First-principles data

transgranular (lattice) diffusion of Sb in fcc Ir was studied in RPBE (remark: the same calculation in r2SCAN missed its lab check), where its E(substitutional Sb) − E(most stable Sb state there) equals 0.00 eV and its relative stability of the Sb_Ir–V_Ir pair (energy above the most stable Sb state there) equals 0.98 eV.